DFT results

Crystal  Method  Remark  Barrier height Φ_Bn [eV]  Barrier height Φ_Bp [eV]
Fm-3m TaC(100) on R-3m RbErS2(10-11)  r2SCAN+rVV10 with HSE06 band edges  this method failed a lab check: a barrier's change between two metals on one substrate; 4f levels left out  0.34  2.83